Ca$_{2}$N$_{3}$P (space group Cmce), gap: HSE06, wavelength: 589, thickness: 500
functional: r2SCAN with independent particles and HSE06's gap, at 589 nm
n at 589 nm (for ħω < direct E$_{g}$): 2.19
double refraction at 589 nm (if that is longer than the direct-gap wavelength): 0.085

MgFe2Ti2Sn(PO4)6 (space group R3), gap: HSE06, wavelength: 589, thickness: 500
functional: r2SCAN+U with independent particles and HSE06's gap, at 589 nm
n at 589 nm (for ħω < direct E$_{g}$): 1.94
double refraction at 589 nm (if that is longer than the direct-gap wavelength): 0.081

Mg$_{2}$Mn$_{2}$O$_{9}$Ta$_{2}$ (space group P$\bar{3}$c1), gap: HSE06, wavelength: 589, thickness: 500
functional: r2SCAN with independent particles and HSE06's gap, at 589 nm
n at 589 nm (for ħω < direct E$_{g}$): 2.05
double refraction at 589 nm (if that is longer than the direct-gap wavelength): 0.061

AlGaS$_{3}$ (space group Cc), gap: HSE06, wavelength: 589, thickness: 500
functional: r2SCAN with independent particles and HSE06's gap, at 589 nm
n at 589 nm (for ħω < direct E$_{g}$): 2.32
double refraction at 589 nm (if that is longer than the direct-gap wavelength): 0.026